Simulation summary

[SCAN] La₆SbAs₂Te₃ (C2/m, monoclinic) (remark: doubtful: it includes the strain energy of another functional's geometry): energy of mixing from La2AsTe and La2SbTe in the P4/mmm structure = -0.667 meV/atom